tetragonal Sr2SeS (P4/mmm)
functional: WC
excess enthalpy over a mechanical mixture of Fm-3m SrS and Fm-3m SrSe: 14.76 meV/atom